{"formula": "isolated slab with 8 metal-atom layers built from bulk ferroelectric Pca21 HfO2 in the (101) orientation", "case": "polar axis along c, 3 HF adsorbed on each surface per 36 Å² cell", "xc": "r2SCAN+rVV10", "remark": "not checked against measurements; it may have no barrier to the lower form; only metastable", "average Bader charge per cation in cation layer 1 from the P+ surface [e]": 2.68, "average Bader charge per cation in cation layer 2 from the P+ surface [e]": 2.67, "average Bader charge per cation in cation layer 3 from the P+ surface [e]": 2.66, "average Bader charge per cation in cation layer 4 from the P+ surface [e]": 2.66, "average Bader charge per cation in cation layer 5 from the P+ surface [e]": 2.67, "average Bader charge per cation in cation layer 6 from the P+ surface [e]": 2.66}
{"formula": "unsupported (-101) nanosheet comprising 8 cationic layers of m-Hf0.5Zr0.5O2 (P21/c)", "case": "layer-by-layer Hf/Zr alternation, 1 O-to-NH substitution(s) per surface in a 35 Å² cell", "xc": "r2SCAN+rVV10", "remark": "not checked against measurements", "layer-averaged cation Bader charge (cation layer 1 from the surface, mean of top and bottom) [e]": 2.55, "layer-averaged cation Bader charge (cation layer 2 from the surface, mean of top and bottom) [e]": 2.66, "layer-averaged cation Bader charge (cation layer 3 from the surface, mean of top and bottom) [e]": 2.66, "layer-averaged cation Bader charge (cation layer 4 from the surface, mean of top and bottom) [e]": 2.67}